Calculated properties

crystal	symmetry	functional	result
Cu2OsHf3	P-3m1	PBEsol	magnetic moment 0.00 μ_B/atom
BiMgSb	P4/nmm	r2SCAN+rVV10	ΔEf 0.07 eV/atom
Nd2N	R-3m	r2SCAN+rVV10	ΔEf -1.07 eV/atom
NaAlTe3	P21/c	HSE06	calculated direct band gap 1.68 eV; calculated electronic band gap Eg with SOC included 1.62 eV